Simulation summary

HSEsol gives CsKAl2Pb2 (P4mm) a computed energy gap of 0.00 eV.
PBEsol predicts that InYAl2N4 (P3m1) ((0001)-plane biaxial strain: +3%, cell clamped out of plane) (remark: without LO-TO splitting) has a top zone-centre optical mode of 726 cm^-1.
r2SCAN+SOC predicts that TiVMoGa4 (I-4m2) has a formation energy of -0.30 eV/atom.
r2SCAN+rVV10 predicts that Ti2TaVN2 (P4mm) has an electronic DOS in a window of about ±0.2 eV centered on the Fermi energy of 0.476 states/eV per atom.
PBEsol gives Co5Cu3 (R-3m) (+0.75% biaxial strain in the (0001) plane) a strain component in the direction normal to (0001) of -0.426 %.
r2SCAN predicts that Li2CuPS4 (I-42m) has a ρ of 2.691 g/cm^3, an avg. NN distance rNN of 2.174 Å, a unit-cell edge length a of 5.172 Å, a c-axis length of 10.92 Å and a mean P-site bond distance (CN = 4) of 2.059 Å.
SG4 predicts that HfNbMnFe (F-43m) has an electronic DOS in a window of about ±0.2 eV centered on the Fermi energy of 0.418 states/eV per atom, an average band velocity magnitude at EF of 2.849 10⁵ m/s, a polycrystalline shear modulus in the Voigt-Reuss-Hill approximation of 87.68 GPa, a Young's modulus (Voigt–Reuss–Hill average) of 231.0 GPa, an elastic constant C11 of 402.8 GPa and an elastic constant C12 of 114.6 GPa.
PBEsol+DMFT gives L10 iron platinum (under 8 GPa pressure) a computed energy gap of 0.00 eV.